Calculated properties

Formula & Theory & Remark & Eth (thermochemical, 0 K) [eV] \\
\hline
gas-phase dissociative ionization e⁻ + TiMeF2 → TiF2 + CH3⁺ + 2 e⁻ & CCSD(T)//ωB97X-D3(BJ) & not checked against measurements & 12.68 \\